First-principles data

Within MS2, Al2SiSe (space group I-42d) (remark: doubtful: it includes the strain energy of another functional's geometry) is found to have an energy of formation of -0.38 eV/atom. ordered MgSn<sub>0.5</sub>Ge<sub>0.5</sub>As<sub>2</sub> (space group I-4) was studied in r2SCAN meta-GGA, where its lowest optical phonon at the zone centre (negative if imaginary) equals 71.82 cm⁻¹. Within PET-OMat-S (machine-learned potential), HfTiNi6 (space group P-6m2) (remark: without LO-TO splitting) is found to have a top optical phonon of 268 cm-1. Within MACE-MPA-0 (machine-learned potential), ScZrRuRh (space group F-43m) is found to have a longitudinal speed of sound in a polycrystal of 5.450 km/s, a transverse speed of sound in a polycrystal of 2.814 km/s and an elastic Debye temperature of 363.6 K. Within DFT (PBEsol), Sr<sub>2</sub>GeAl<sub>7</sub> (space group P-4m2) is found to have a density of states within about 0.2 eV of the Fermi level of 0.286 states/eV per atom. lead bromide (PbBr<sub>2</sub>) (space group P3m1) was studied in HSE06+BSE, where its refractive index at 589 nm with excitons equals 2.476. In experiments on PbBr2 (Pnma), the refractive index is 2.53 (white light). PtS2O8 (space group C2/m) was studied in MACE-MPA-0+D3(BJ) (machine-learned potential), where its energy of formation equals -1.16 eV/atom. Ti<sub>4</sub>CN<sub>3</sub> (space group Amm2) was studied in SevenNet-l3i5 (machine-learned potential) (remark: without LO-TO splitting), where its top optical phonon equals 672 cm-1.